DFT results

LuCsO₂ in R3̄m was studied in r²SCAN+rVV10, where its energy of formation equals -2.95 eV/atom.